Calculated properties

Calculations on Ti2HfSiO8 (Pmmm) (under 2.5 GPa) with r2SCAN yield an electron effective mass of 1.03 m0. Calculations on WSSe (P-6m2) (-3% biaxial strain in the (0001) plane, other dimensions held) with vdW-DF-cx yield an electron effective mass of 0.39 m0. With PBEsol, we obtain for AlGa4InN6 (P3m1) an electron effective mass of 0.17 m0. Calculations on SnGe2SiO8 (C2/m) (+1% biaxial strain in the (001) plane) with r2SCAN yield an electron effective mass of 0.27 m0. With optB88-vdW, we obtain for InLiH2F2 (R3m) (at 2 GPa) an electron effective mass of 0.52 m0. With GLLB-SC, we obtain for an isolated sheet of Hf3S4Se2 (biaxially strained in plane by -0.75%) (remark: doubtful) an electron effective mass of 0.43 m0. With r2SCAN, we obtain for Al2LuScO6 (I-42m) an electron effective mass of 1.16 m0. Calculations on RbO3Br (R3m) (on the lattice of CsO3Br) with r2SCAN yield an electron effective mass of 0.89 m0.